Computed values

* bulk InAs (F-43m) in which 3.12% of the indium sites are occupied by scandium (impurity density 5.6×10²⁰ cm⁻³), periodic doping, neutral charge state, lattice vectors held at pristine r2SCAN+rVV10 values, SOC off: LAK on r2SCAN geometries (remark: not checked against measurements) no. of free carriers per dopant (host conduction or valence band) 0.00
* S-doped 2H-WSe$_{2}$ (P63/mmc) with 1% of Se sites substituted (3.2×10²⁰ cm⁻³), non-SOC calculation, bulk layered phase, ordered array of charge-neutral dopants, undoped lattice constants from r2SCAN+rVV10: TASK on r2SCAN+rVV10 geometries (remark: not checked against measurements) no. of free carriers per dopant (host conduction or valence band) 0.00